Simulation summary

tetragonal Y2MgCo in P4/mmm by r2SCAN → principal EFG component Vzz at the Co site 1.02 ×10²¹ V/m², ηQ(Co) 0.00, Co quadrupolar coupling constant CQ (absolute value) 10.3 MHz, highest Co NQR frequency 2.21 MHz
monoclinic UNp2TaN4 in P2/m by r2SCAN → DOS at the Fermi level (SOC included) 0.60 per eV per atom
orthorhombic Cs2TlP in Imm2 by r2SCAN + spin-orbit coupling → hole-band spin splitting 19 meV, linear spin-splitting coefficient for holes 0.35 eV Å, conduction band spin-splitting energy 25 meV, conduction band spin splitting parameter αc 0.35 eV Å
triclinic C12H16Cl2CuN4O2 in P-1 by r2SCAN+rVV10 → average Bader charge of N -1.29 e, average Bader charge of H 0.07 e, average Bader charge of Cu 1.06 e, average Bader charge of C 0.55 e, average Bader charge of O -1.16 e, average Bader charge of Cl -0.65 e